According to LAK on r²SCAN geometries, an In atom (with a share of the trapped electrons; neighbours O at 2.05, 2.18, 2.19, 2.24 and 2.26 Å; nearest metal Ga at 2.80 Å; 2.08 Å from the defect) at an O vacancy (charge 0; the missing O was bonded to 3 In and 1 Ga; nearest metals Ga at 1.6 Å, In at 2.1 Å, In at 2.6 Å, In at 2.6 Å and Ga at 3.6 Å) in amorphous indium-gallium oxide (1:1 In:Ga) (remark: such values missed their lab check, which had only other elements; a learned potential made the glass) has a ¹¹⁵In nuclear quadrupole coupling constant (C_Q) of 110 MHz and a quadrupole asymmetry parameter η of 0.53.